First-principles data

CuAgCo₂(112̄0) surface in R3m, 5.2-Å-thick slab | HSE06 (remark: doubtful: the cells may be in different spin or electronic states, so their differences needn't come from the stated change) | E_vac − EF 4.20 eV
InTeS₂(112̄0) surface in R3̄m, 7.5-Å-thick slab | r2SCAN+D3(BJ)-ATM | E_vac − EF 4.58 eV
V2Sn in I4/mmm, (110) surface, 4.6 Å film | HSE06 | E_vac − EF 4.86 eV
Al₃V₅(100) surface in I4̄m2, 3.7-Å-thick slab | HSE06 | E_vac − EF 4.07 eV
WPt4Cu3 in I4/mmm, (100) surface, 7.8 Å film | HSE06 | E_vac − EF 5.04 eV
L12 InPt₃(311) surface, 3.6-Å-thick slab | r2SCAN+SOC | E_vac − EF 4.79 eV
Zn₄AgAu₂(101̄1) surface in R3̄m, 3.7-Å-thick slab | r2SCAN | E_vac − EF 3.90 eV
Al₃CoSc₂(101̄0) surface in P6₃/mmc, 9.1-Å-thick slab | EV93 | E_vac − EF 3.23 eV
Co₂Sr₃O₄Cl₂(101) surface in I4/mmm, 7.6-Å-thick slab | r2SCAN+rVV10 (remark: doubtful) | E_vac − EF 3.76 eV
CuHfSc(110) surface in I4mm, 11.1-Å-thick slab | BLYP | E_vac − EF 2.49 eV
Ca₄Sr₈Ba(100) surface in I4/m, 7.4-Å-thick slab | r2SCAN | E_vac − EF 2.63 eV
In₉Rh₂(001) surface in P2₁/c, 14.5-Å-thick slab | r2SCAN | E_vac − EF 4.18 eV